Simulation summary

SiC (space group F-43m, no. 216), Li interstitial at the Si-core 30° Shockley partial dislocation, Burgers vector 1/6⟨112⟩, line along ⟨110⟩, glide plane (111), core structure: glide set, with its core atoms paired along the line, one defect per 12.3 Å of line by dielectric-dependent r2SCAN hybrid on r2SCAN geometries (remark: the same calculation in r2SCAN missed its lab check in Si) => defect–dislocation interaction energy at defect charge q = +1, with attraction counted as positive 0.82 eV